First-principles data

compound	symmetry	theory	result
CHF2KO4S2	P21/c	r²SCAN+rVV10	splitting of the top two valence bands 0.00 eV
LaPd2BiSb	P4/nmm	r2SCAN	partial DOS of Sb 5p states at EF per eV and Sb atom 0.48
V3Br8	R-3m	HSE06	computed direct band gap 0.85 eV
TaAu3	Pmmn	r2SCAN	Fermi-level density of states g(EF) in the presence of SOC 0.32 per eV per atom
La4IrGe2	C2/m	r2SCAN	net spin magnetic moment including spin–orbit interaction 0.30 μB per formula unit
Pt2CuSn	P4/mmm	r2SCAN	average interband dielectric loss factor ε″ over the 800–2500 nm band 14
Ba6PdPtIn	P312	r2SCAN	nearest-neighbour Ba–Pt distance 3.15 angstrom; nearest-neighbour Ba–Pd distance 3.18 angstrom; nearest-neighbour Ba–In distance 3.56 angstrom
La3Ag4Al4	Immm	r2SCAN	reflectance at 450 nm 46 %; reflectance at 550 nm 50 %; reflectance at 633 nm 50 %; reflectance at 650 nm 50 %
ZrCoGe3	Cmmm	r2SCAN	bare Drude plasma energy 3.55 eV; minimum Drude plasma frequency over polarization directions 2.17 eV; ħω of the lowest plasmon 18.22 eV; total solar absorptance of an opaque surface 47 %; luminous transmittance of a 10 nm thick film 20 %; width of the photon-energy range with hyperbolic dispersion 0.00 eV
Cs3NaHg2F8	P-3m1	r²SCAN with spin–orbit coupling	SOC-induced valence-band spin splitting 0.00 meV; valence-band spin-splitting coefficient α 0.00 eV Å; conduction-band spin splitting 0.00 meV; linear spin-splitting coefficient of the conduction band 0.00 eV Å
Tl2Ag2USe4	C2/m	r²SCAN+rVV10 shifted to the HSE06 gap	computed optical absorption onset relative to Eg 0.09 eV; threshold energy for direct absorption of 10 per micrometer 2.67 eV; α at 589 nm (direct transitions only) 2.1 per μm; η_max of an ideal 0.5 μm thick solar cell (direct transitions only) 22.6 %
AgSbO3	Fd-3m	r²SCAN shifted to the HSE06 gap	α at 589 nm (direct transitions only) 0.00 per μm; η_max of an ideal 0.5 μm thick solar cell (direct transitions only) 6.6 %
Sr3Ni2Ga3	C2/m	r2SCAN	CIE L* 79; CIELAB a* (+ red, − green) -2; CIELAB yellow-blue coordinate b* 4; C* value in CIELAB color space 5
Ba2P7Cl	P21/m	r²SCAN+rVV10	mean Bader atomic volume of barium 27.2 Å3; mean Bader atomic volume of phosphorus 23.7 Å3; mean Bader atomic volume of chlorine 32.0 Å3
K2ErBiSe4	P2/m	r²SCAN+rVV10 shifted to the HSE06 gap	long-wavelength limit of the optical refractive index n∞ 2.60; ε∞ 6.77; n(589 nm) 2.87; long-wavelength birefringence 0.233; 589 nm birefringence 0.352; threshold energy for direct absorption of 1 per micrometer 2.76 eV
C4H16N2O10	P-1	HSE06	computed direct band gap 6.32 eV; computed fundamental gap including spin–orbit effects 6.30 eV
Au6Zn2Sn	C2/m	HSE06	computed VBM–CBM gap 0.0 eV
AuSn2Bi	Cmcm	r²SCAN+rVV10	elastic modulus c11 96.7 GPa; elastic modulus c12 22.9 GPa; elastic modulus c13 52.7 GPa; elastic modulus c22 85.5 GPa; elastic modulus c23 48.3 GPa; elastic modulus c33 89.1 GPa
LiAgHfCl6	P-31c	r2SCAN	splitting of the top two valence bands 0.00 eV
LiLa4CuO8	Cmmm	r2SCAN	mh* (∥ b) 0.89 m_e; hole effective mass along the a axis 7.0 m_e; effective mass of holes in the c direction 8.1 m_e
Tl2GeF6	P-3m1	r2SCAN	mean Bader atomic volume of thallium 26.9 Å3; mean Bader atomic volume of germanium 5.5 Å3; mean Bader atomic volume of fluorine 13.9 Å3
Fe5ZnAl6	Cmmm	r²SCAN with spin–orbit coupling	spin magnetization 0.24 T
RbNaPaS3	P21/m	r²SCAN+rVV10	mh* (∥ b) 6.0 m_e
Mg2Au3Al5	Cmc21	r2SCAN	Fermi-level density of states g(EF) in the presence of SOC 0.25 per eV per atom